DFT results

[r²SCAN on HSE06 geometries] β-gallia, C interstitial, charge +1, spin 1/2, about C1 symmetry, nucleus: O with 1 C at 1.40 Å and 2 Ga at 1.93 to 2.10 Å, 1.4 Å from the atom with the most spin (remark: this charge is never the stable one; the sign means little, as η is near 1): CQ(¹⁷O) = -6.88 MHz
[DFT (r2SCAN)] amorphous In-Ga-Zn oxide (In:Ga:Zn = 2:3:1), Ga atom (bonded to 4 O; 3.90 Å from the defect) at an O vacancy (charge 0; the missing O was bonded to 2 Ga and 1 Zn; nearest metals Ga at 0.9 Å, Ga at 2.0 Å, Zn at 2.2 Å, Zn at 2.9 Å and Ga at 3.2 Å) (remark: such values missed their lab check; a learned potential made the glass; includes a lasting rearrangement of the glass): ⁷¹Ga quadrupolar coupling constant C_Q = -15.2 MHz, quadrupolar asymmetry parameter ηQ = 0.07
[hybrid DFT (HSE06)] O on C's site near the interface of nitrided SiO2 on the polar faces of 4H-SiC, depth 3.3 Å into 4H-SiC measured from interface 1, the (0001) Si face of 4H-SiC facing nitrided SiO2 (remark: one site in one model; shallow levels aren't counted): favoured charge state with the Fermi energy at the 4H-SiC VBM = 2 e, stable charge state for EF at the 4H-SiC conduction band minimum = 0.00 e
[DD-r²SCAN] anatase titania (space group I4_1/amd, tetragonal), Ti-site Sc, total magnetic moment 0 μB for q = +1 and 1 μB for q = 0 (remark: the same atoms are lower as another defect; the spin is unsure; may be a broken-symmetry spin state; the host also self-traps holes; from an extrapolated curve; such barriers missed their lab check, and real ones can be far lower): height of the crossing point above the initial-state minimum in the configuration coordinate diagram, hole capture at q = 0 = 0.03 eV, activation barrier for capture of a hole at charge 0, Marcus model = 0.04 eV
[rev-vdW-DF2] Al(N(CH3)2)3Cl surface species on the (Al,Ru)-terminated RuAl(110) facet: Bader net charge Q_ads = -0.62 e, adsorbate-induced work function change, one adsorbate per 1.77 nm² = -0.29 eV, upper end of the adsorbate's harmonic vibrational spectrum = 3092 cm^-1
[PBEsol ΔSCF on r²SCAN+rVV10 geometries] bare (100) face of TiN, surface Ti atom (bonded to 5 N, and to I of the adsorbate; level with the adsorbate-free surface's top heavy atom; one of 4 alike) beside intact adsorbed SiI4, adsorbed at a surface density of 0.86 × 10¹⁴ per cm² (remark: its lab check passed, but had no case like this; partly dissociated, with a bond stretched by over 18%; its calibration, in a metal, may not carry over; at best metastable, as a reacted form is lower): binding energy of the Ti 2p3/2 photoemission line (zero at the Fermi level, calibrated using one measured line) = 455.02 eV
[r²SCAN on r²SCAN+rVV10 geometries] hydroxylated m-ZrO2(-111) slab with 4.5 bridge-bonded OH per nm² of surface, surface O atom (bonded to 2 Zr, and to Zr of the adsorbate; 0.3 Å below the adsorbate-free surface's top heavy atom) beside the adsorbed product of the step O-H* + (O)2Zr(NMe2)2* → (O)3Zr(NMe2)* + HNMe2 (earlier: Zr(NMe2)4 binds at O-H and loses NMe2 as HNMe2, then the grafted group loses NMe2 as HNMe2 to another O-H), adsorbed at a surface density of 0.75 × 10¹⁴ per cm² (remark: the product may have lower forms): atoms-in-molecules (AIM) charge on O in the ground state = -1.33 e, Bader charge on O in the core-hole state, including the charge of the hole = -0.81 e
[RPBE ΔSCF on r²SCAN+rVV10 geometries] Ru(0001) surface with a 1/4 ML p(2×2) oxygen adlayer in hcp hollow sites, P atom (bonded to 3 O and C) of intact adsorbed BuPO3H2, adsorbed at a surface density of 0.57 × 10¹⁴ per cm² (remark: not checked against measurements): core-level P 2p3/2 binding-energy shift (relative to P bonded to 3 O and C in gaseous BuPO3H2, after adding the adsorbate-free surface's work function) = -0.68 eV